Lu₃NbO₇ (Pnma) by MACE-MPA-0+D3(BJ) (machine-learned potential) → lowest q = 0 optical phonon frequency ν_opt (minus sign if imaginary) 33.70 1/cm
Li2AgAuAs4 (P1) by PET-MAD-S 1.6 (machine-learned potential) → lowest q = 0 optical phonon frequency ν_opt (minus sign if imaginary) 37.25 1/cm
W₂RuCu (P4/mmm) by PET-OMat-S (machine-learned potential) → lowest q = 0 optical phonon frequency ν_opt (minus sign if imaginary) 108.1 1/cm
Y₅ScZn₆ (Immm) by PET-MAD-S 1.6 (machine-learned potential) → lowest q = 0 optical phonon frequency ν_opt (minus sign if imaginary) 54.44 1/cm
Mg₄SnO₅ (I4) by MACE-MPA-0 (machine-learned potential) → lowest q = 0 optical phonon frequency ν_opt (minus sign if imaginary) 137.8 1/cm
Cr2Ir2Co2GaSi (P-4m2) by PBEsol → lowest q = 0 optical phonon frequency ν_opt (minus sign if imaginary) 90.85 1/cm
C₆Cl₄O₂ (P2₁/c), at p = 4.5 GPa by rVV10 → lowest q = 0 optical phonon frequency ν_opt (minus sign if imaginary) 37.21 1/cm
TaCo₄Al₅ (P4/mmm) by HISS → lowest q = 0 optical phonon frequency ν_opt (minus sign if imaginary) 82.70 1/cm
ordered AlSe₀.₅S₀.₅ (P6̄m2) by LDA → lowest q = 0 optical phonon frequency ν_opt (minus sign if imaginary) 24.56 1/cm
SnPtO4 (Cmmm) by PBEsol → lowest q = 0 optical phonon frequency ν_opt (minus sign if imaginary) -91.91 1/cm
U₂RhC₂ (I4/mmm) by r²SCAN (remark: doubtful) → lowest q = 0 optical phonon frequency ν_opt (minus sign if imaginary) 95.41 1/cm
MgSn₅O₆ (P4mm) by MACE-MPA-0+D3(BJ) (machine-learned potential) → lowest q = 0 optical phonon frequency ν_opt (minus sign if imaginary) 28.23 1/cm
K3BrI2 (Imm2) by PBEsol → lowest q = 0 optical phonon frequency ν_opt (minus sign if imaginary) 17.59 1/cm, mean high-frequency relative permittivity 2.210, long-wavelength refractive index n∞ averaged over polarisation directions 1.487
C4H2N2O4 (P21/c), at 1.5 GPa by SevenNet-0+D3(BJ) (machine-learned potential) → lowest q = 0 optical phonon frequency ν_opt (minus sign if imaginary) 88.93 1/cm
LaScGeN2O2 (P3m1) by PBEsol → lowest q = 0 optical phonon frequency ν_opt (minus sign if imaginary) 85.92 1/cm
MgZrCd (P4/nmm) by PET-MAD-S 1.6 (machine-learned potential) (remark: doubtful: it relaxed to a cell whose proportions differ from the given one's by over 8%) → lowest q = 0 optical phonon frequency ν_opt (minus sign if imaginary) 69.51 1/cm